Computed values

| Crystal | Space group | Method | DOS within ~0.2 eV of E_F [states/eV per atom] |
|---|---|---|---|
| hexagonal Pt2PbSi2 (platinum lead silicide) | P63/mmc, no. 194 | LDA | 0.334 |